Q: What does HSE06 with spin–orbit coupling give for an AlxGa1−xN (x = 0.75)/AlxGa1−xN (x = 0.25) heterostructure, strained to AlN (0001) (remark: this method failed a lab check: barrier for holes)?
A: The valence band discontinuity ΔE_v (positive if higher in Al0.75Ga0.25N) is -0.518 eV.

Q: What does r2SCAN+rVV10 with HSE06 band edges give for the ZnTiO3(10-14)/MgTiO3(10-14) interface, lattice match 2?
A: The valence band discontinuity ΔE_v (positive if higher in ZnTiO3) is 0.417 eV and the conduction band discontinuity ΔE_c (positive if higher in ZnTiO3) is -0.0884 eV.

Q: What does HSE06 with r2SCAN's spin-orbit shift give for ZrNBr/PbI2 bilayer?
A: The calculated band gap E_g of PbI2 is 2.54 eV and the calculated band gap E_g of ZrNBr is 2.58 eV.

Q: What does a dielectric-dependent hybrid with spin–orbit coupling give for a β-(AlxGa1−x)2O3 (x = 0.25)/β-Al1.5In0.25Ga0.25O3 heterostructure, strained to β-Ga2O3 (−201) (remark: this method failed a lab check: barrier for holes)?
A: The valence band discontinuity ΔE_v (positive if higher in β-Al0.5Ga1.5O3) is 0.160 eV.

Q: What does r²SCAN give for AuCu on an a-Al2O3 substrate (remark: a learned potential made the glass; this method failed a lab check: effective work function on HfO₂)?
A: The effective gate work function φ_m,eff is 4.60 eV.

Q: What does r2SCAN+rVV10 with HSE06 band edges give for R-3c Al2O3(01-12) on I4/mmm Ba2ZnN2(110)?
A: The valence band discontinuity ΔE_v (positive if higher in Al2O3) is -3.05 eV and the conduction band discontinuity ΔE_c (positive if higher in Al2O3) is 3.96 eV.

Task: estimate the r2SCAN+rVV10 result for an Yb(111)/α-W(111) junction, lattice match 3.
Answer: W_sep 2.99 J m-2, minimum atom–atom distance between film and substrate 2.74 Å and contact potential difference Φ(Yb) − Φ(W) -1.50 eV

Task: estimate the r²SCAN result for Mg2Ir5GeB2 (#127).
Answer: net magnetic moment μ 0.0 μ_B/atom